DFT results

Crystal & Case & Theory & Remark & Result \\
\hline
pristine Cu(111) & band of the bend of CH bonded to two C (the 3rd highest in wavenumber of 8 such; 2 modes per cell) at the reacting site after the step aniline → NHPh* + H* (aniline dissociates at a bond to H), cell area 0.9 nm² & DFT (PBEsol) & not checked against measurements; the product may have lower forms & IR intensity per cell with the field normal to the surface 0.5 km/mol \\
Si(100)-p(2×2) (clean, buckled dimers) & band of the Hf-N stretch of N bonded to two C and Hf (mixed with the rock of CH3 bonded to C; skeletal bend at N bonded to two C and Hf; 2 modes per cell) at the reacting site after the step Hf(NEtMe)4 → Hf(NEtMe)3* + NEtMe*, cell area 1.2 nm² & rev-vdW-DF2 & not checked against measurements; the product may have lower forms & IR intensity per cell with the field normal to the surface 4.7 km/mol \\
β-Si$_3$N$_4$(0001) covered with NH$_2$ (6.0 nm⁻²) and NH (6.0 nm⁻²) & band of the rock of NH2 bonded to Si (the lower in wavenumber of 2 such; 2 modes per cell) at the reacting site after the step N-H* + SiMe3(NMe2) → N-SiMe2(NMe2)* + CH4, cell area 1.5 nm² & DFT (PBEsol) & not checked against measurements; the product may have lower forms; less sure, as it couples to atoms that were held; rough, from few k-points & infrared intensity per cell, sum of the two in-plane polarizations 64 km/mol \\
α-cristobalite SiO$_2$(101) slab bearing 4.9 single silanols (≡Si-OH) per square nanometer of surface & band of the Si-O stretch of O bonded to Hf and Si (mixed with the Hf-O stretch of O bonded to Hf and Si; one mode per cell) at the reacting site before the step Hf-O-H* + SiCl4 → Hf-O-SiCl3* + HCl (earlier: HfCl4 binds at O-H and loses Cl as HCl, then H2O replaces the grafted group's Cl with OH, releasing HCl (three times)), cell area 1.6 nm² & rev-vdW-DF2 & not checked against measurements & IR intensity per cell with the field normal to the surface 360 km/mol \\
bare m-HfO$_2$($\bar{1}$11) & band of the rock of CH3 bonded to Si (the highest in wavenumber of 3 such; 3 modes per cell) at the reacting site after the step SiMe3(NMe2) → SiMe3* + NMe2*, cell area 1.3 nm² & DFT (PBEsol) & not checked against measurements; the product may have lower forms; rough, from few k-points & infrared intensity per cell, sum of the two in-plane polarizations 360 km/mol \\
hydroxylated α-Al2O3(0001), with 15.3 bridging OH per nm² & band of the O-H stretch of OH bonded to two Al (the lower in wavenumber of 2 such; 2 modes per cell) at the reacting site before the step O-H* + Hf(OMe)4 → O-Hf(OMe)3* + MeOH, 1.4 nm² cell & DFT (PBEsol) & not checked against measurements & IR intensity per cell with the field normal to the surface 14 km/mol \\
clean Si0.25Ge0.75(001)-2×1 & band of the bend of SiH bonded to two Ge and Si (2 modes per cell) at the reacting site after the step SiH2Cl2(g) → SiHCl2* + H* (at the two atoms of one dimer (bare Si and bare Si)), 2.5 nm² cell & r2SCAN+rVV10 & not checked against measurements; this method's intensities are noisy on Si and Ge, and weak ones by twofold or more; the product may have lower forms & IR intensity per cell with the field normal to the surface 0.8 km/mol \\
Ge(100)-2×1 saturated with one SH and one H per dimer (SH groups aligned on one side of the row) & band of the torsion of SH bonded to Ge (one mode per cell), cell area 1.3 nm² & rev-vdW-DF2 & not checked against measurements & IR intensity per cell with the field normal to the surface 0.1 km/mol \\
clean Si0.75Ge0.25(001)-2×1 & band of the symmetric Ge-H stretch of GeH3 bonded to Si (one mode per cell) at the reacting site after the step GeH4(g) → GeH3* + H* (at the two atoms of one dimer (bare Si and bare Si)), cell area 2.4 nm² & DFT (PBEsol) & not checked against measurements; the product may have lower forms; rough, from few k-points & infrared intensity per cell, sum of the two in-plane polarizations 160 km/mol \\
amorphous Si2N2O with 1.7 NH2, 3.4 OH and 3.4 NH per nm² & band of the bend of NH bonded to two Si (mixed with the antisymmetric Si-N stretch of NH bonded to two Si; 4 modes per cell), 1.2 nm² cell & DFT (PBEsol) & not checked against measurements; one small patch, and a learned potential made the glass & IR intensity per cell with the field normal to the surface 59 km/mol \\
AlN(10$\bar{1}$0) surface with each top-layer Al capped by one NH$_2$ and each top-layer N by one H & band of the rock of NH2 bonded to Al (mixed with the wag of NH2 bonded to Al; the lower in wavenumber of 2 such; 4 modes per cell) at the reacting site after the step N-H* + HfCl4 → N-HfCl3* + HCl, cell area 0.9 nm² & rev-vdW-DF2 & not checked against measurements; the product may have lower forms; less sure, as it couples to atoms that were held & IR intensity per cell with the field normal to the surface 1.6 km/mol \\